First-principles data

Formula & System & Method & Remark & Result \\
\hline
pristine am-InGaZnO4 surface & surface O atom (bonded to Ga, Zn and In, and to Hf of the adsorbate; 1.7 Å below the adsorbate-free surface's top heavy atom) beside intact adsorbed Hf(NMe2)4, surface concentration Γ = 0.86 nm⁻² & r2SCAN+rVV10 & one small patch, and a learned potential made the glass; partly dissociated, with a bond stretched by over 18% & d(O–Ga) 1.95 Å; d(O–Zn) 1.99 Å; d(O–In) 2.27 Å; O–Hf(ads) bond length 2.27 Å \\
MoF6 (g) + 6 Zn(C2H5)2 (g) = Mo (s) + 6 Zn(C2H5)F (g) + 6 C2H4 (g) + 3 H2 (g) & - & optB88-vdW//rev-vdW-DF2 & this method missed its lab check, putting depositions too far uphill & ΔE_elec of reaction 3.66 eV; Gibbs free energy change at 200 °C for gaseous reactants and products each at 1 bar -2.57 eV; Gibbs free energy change at 300 °C for gaseous reactants and products each at 1 bar -3.68 eV; Gibbs free energy change at 400 °C for gaseous reactants and products each at 1 bar -4.78 eV \\
Si(100)-(2×1), with one Cl on each dimer atom & reaction HfCl4 → HfCl4 (which only trades Cl with the surface, and is left with no bond to it), 1.18 nm² cell & r2SCAN+rVV10 & this method missed its lab check on barriers & activation energy from the adsorbed state 0.84 eV; transition-state energy relative to the separated reactants 0.51 eV \\
gaseous CFCl2Br & name: bromodichlorofluoromethane & ωB97M-V//ωB97X-D3(BJ) & - & ΔE for relaxation of the cation from the neutral geometry to a weakly bound fragment complex -0.59 eV \\
gas-phase reaction GaCl3(NH3) → GaCl3 + NH3 & - & PBE0-D3(BJ) & this method missed its lab check & bond dissociation enthalpy, ΔH_298 127.7 kJ mol⁻¹; reaction entropy at 298 K and 1 bar 135 J/(mol K) \\
Ti(N(CH3)2)(NH)(ads) on TiN(100) (N/Ti termination) & - & RPBE//rev-vdW-DF2 & the same calculation in rev-vdW-DF2 missed its lab check & E_form using solid Ti and CH4, NH3 and H2 gases as references 2.09 eV \\
amorphous In-Ga-Zn-O (In:Ga:Zn = 4:2:3) & O atom (bonded to 3 In; 2.13 Å from the defect) at interstitial H (charge -1; as a hydroxyl; nearest metals In at 2.6 Å, In at 2.7 Å, In at 3.0 Å, Zn at 3.0 Å and In at 3.2 Å) & r2SCAN & not checked against measurements; a learned potential made the glass; metals trap two of the electrons, and in HSE06 such forms are almost never as stable as charge +1; without the cell's charged background, about 0.2 eV higher per unit of positive charge; with the core hole its sign may differ & initial-state oxygen 1s core-electron binding energy minus its mean value in the film without defects -0.13 eV; O 1s binding energy shift without final-state effects, relative to the same atom in the absence of the defect 0.15 eV \\
single N-for-O substitution in amorphous-phase Ga2O3 & at the position of a host O atom formerly bound to Ga (1.81 Å), Ga (1.87 Å) and Ga (1.92 Å) & HISS & a learned potential made the glass; not checked against measurements, and a related check on crystals missed; one site in one model & trap depth Ec − Et (+/-) 2.16 eV; trap level Et − Ev (+/-) 2.48 eV \\
the gas-phase dissociative electron attachment e⁻ + MoO2HCl → MoO2H + Cl⁻ & - & ωB97M-V//ωB97X-D3(BJ) & not checked against measurements & thermodynamic energy threshold E_thr at 0 K 0.83 eV \\
the reaction CH3CH2CH3* → CH3CH2CH2* + H* on Al/Rh-terminated RhAl(110) & - & RPBE//rev-vdW-DF2 & not checked against measurements & energy change of the surface reaction, each species adsorbed on its own 0.62 eV \\
amorphous HfO2 with 6.7 OH/nm² & reaction C3H7Cl2OSi* + H* → C3H8Cl2OSi at a full inhibitor layer of trichloro(propyl)silane (bound by Si(nPr)Cl3 + H* → SiC3H7Cl2* + HCl; 2.5 per nm²), 1.19 nm² supercell & transition-state theory on ωB97M-V//r2SCAN+rVV10 & r2SCAN+rVV10 missed its lab check on layers' densities and losses; one patch of a glass that a learned potential made & kB T² d ln k_fwd/dT at 250 °C 1.13 eV; common logarithm of the forward-reaction rate coefficient in s⁻¹ at 250 °C 1.7; decadic logarithm of the reverse reaction rate constant, k in s⁻¹, at 250 °C 12.5; Ea,des of the gaseous product at 250 °C (Arrhenius) 1.57 eV; log10 of the desorption rate constant of the gaseous product in s⁻¹ at 250 °C 3.8 \\
elementary step Ta(NH3)F5* → Ta(NH2)F5* + H* on the N-terminated (10-11) surface of ε-phase TaN & - & RPBE//rev-vdW-DF2 & the barrier may be far too high, as the path may not begin at the reactant's lowest pose & transition-state energy relative to the adsorbed reactant 1.89 eV \\